{"compound": "Ni-Mg-Pb compound Ni4MgPb", "space_group": "P-6m2", "system": "10 GPa", "method": "EAM (force field)", "mean atomic volume [Å³/atom]": 15}
{"compound": "La3LuO4Cl4", "space_group": "I4mm", "method": "GGA-PBE", "theoretical bandgap energy [eV]": 4.2}
{"compound": "MgGaB2C2", "space_group": "Pmm2", "system": "fixed MgAlB2C2 cell", "method": "GGA-PBEsol", "N(E) within ~0.2 eV of E_F [states/eV per atom]": 0.176}
{"compound": "GeSnS2Se2", "system": "2D sheet, fixed ZrSnS2Se2 cell", "method": "GGA-PBE", "lowest ω_opt(Γ) (< 0 if imaginary) [cm^-1]": 71.61}
{"compound": "HfMoAs2O2", "space_group": "C2/m", "method": "r2SCAN meta-GGA", "mean atomic volume [Å³/atom]": 16}
{"compound": "calcium palladium silicide CaPd2Si2", "space_group": "I4/mmm", "system": "6 GPa", "method": "BLYP", "theoretical bandgap energy [eV]": 0.0}
{"compound": "Pt-Au compound PtAu", "space_group": "P-6m2", "system": "biaxially strained by +2.25% in the (0001) plane, cell otherwise fixed", "method": "revPBE", "remark": "without LO-TO splitting", "highest optical phonon frequency at Γ [cm^-1]": 142}
{"compound": "Ni-Ag-Sn compound Ni3Ag3Sn2", "space_group": "Pm", "method": "r2SCAN meta-GGA", "ΔE_f [eV atom⁻¹]": 0.1}
{"compound": "MoWS2Te2", "space_group": "P-6m2", "system": "under biaxial strain of +0.75% in the (0001) plane", "method": "MACE-MPA-0+D3(BJ) (machine-learned potential)", "total energy per atom referenced to zero strain [meV/atom]": 1.245, "average in-plane stress (tensile positive) [GPa]": 1.257}
{"compound": "SiGe", "space_group": "Pm", "system": "-0.8% uniaxial strain along [010]", "method": "SevenNet-0 (machine-learned potential)", "total energy per atom referenced to zero strain [meV/atom]": 0.381, "longitudinal stress in uniaxial tension (+) or compression (−) [GPa]": -0.681}
{"compound": "delta3-MoN", "system": "under biaxial strain of -1.5% in the (0001) plane", "method": "revPBE", "N(E) within ~0.4 eV of E_F [states/eV per atom]": 0.422}
{"compound": "zincblende SiSn", "method": "DFT-LDA", "remark": "doubtful: it includes the strain energy of another functional's geometry", "ΔE (vs. R3m phase) [meV/atom]": -2.22}
{"compound": "GeSi7", "space_group": "Cmm2", "system": "3 GPa", "method": "HSE06 hybrid DFT", "theoretical bandgap energy [eV]": 0.8}
{"compound": "magnesium cadmium zinc sulfide Mg2CdZnS4", "space_group": "Cm", "method": "GGA-PBE", "theoretical bandgap energy [eV]": 2.2}
{"compound": "Nb2Si3C3Sn2", "space_group": "P3m1", "method": "rev-vdW-DF2", "N(E) within ~0.2 eV of E_F [states/eV per atom]": 0.689}
{"compound": "rock-salt HfN", "space_group": "Fm-3m", "experiment": "shear modulus 174 GPa (rock salt), Young's modulus 411 GPa (rock salt), C11 679 GPa (rock salt), C12 119 GPa (rock salt)", "method": "GGA-PBE", "N(E) within ~0.2 eV of E_F [states/eV per atom]": 0.315, "mean Fermi velocity ⟨v_F⟩ [10⁵ m/s]": 10.58, "G_H [GPa]": 160.5, "polycrystalline Young's modulus (Hill) [GPa]": 402.0, "second-order elastic constant C11 [GPa]": 583.3, "second-order elastic constant C12 [GPa]": 113.8}